According to DFT-PBEsol, Ni₃CoSi₄ in R3 has a density of states within about 0.2 eV of the Fermi energy of 0.272 states/eV per atom. According to non-SCC DFTB (tight binding), alpha-quartz silicon dioxide ((0001) in-plane biaxial strain of -1%) has a lowest optical phonon frequency at Γ (imaginary shown as negative) of 115.8 1/cm. According to DFT-r2SCAN, FeI₂O₆ in P2₁ has a calculated band gap on the k-point mesh, which may exceed the true gap (0 if below 0.1 eV) of 0.74 eV. According to DFT-PBEsol, InSi₂TaO₈ in I4̄m2 has a conduction-band effective mass of 1.37 mₑ.